Simulation summary

the ligand-exchange pathway from SnH₂(CH₃)₂ + BH₃ to SnH₃(CH₃) + BH₂CH₃ in the gas phase was studied in ωB97X-D3(BJ), where its Sn–C interatomic distance for the bond that reacts in the first reactant equals 2.13 angstrom, its Mayer bond order of the reacting Sn-C bond in the first reactant equals 1.03, its atomic charge of Sn in the first reactant from Hirshfeld population analysis equals 0.43 e, its bond distance d(B–H) (reactant 2, reacting bond) equals 1.20 angstrom, its BO_Mayer(B–H) of the reacting bond in reactant 2 equals 0.98 and its Hirshfeld charge on B in the second reactant equals 0.18 e.
the ligand-exchange pathway from Sn(C₂H₅)₂(CH₃)₂ + Zn(C₂H₅)₂ to Sn(C₂H₅)₃(CH₃) + Zn(C₂H₅)(CH₃) in the gas phase was studied in ωB97X-D3(BJ), where its Sn–C interatomic distance for the bond that reacts in the first reactant equals 2.14 angstrom, its Mayer bond order of the reacting Sn-C bond in the first reactant equals 1.04, its atomic charge of Sn in the first reactant from Hirshfeld population analysis equals 0.50 e, its bond distance d(Zn–C) (reactant 2, reacting bond) equals 1.96 angstrom, its BO_Mayer(Zn–C) of the reacting bond in reactant 2 equals 0.97 and its Hirshfeld charge on Zn in the second reactant equals 0.48 e.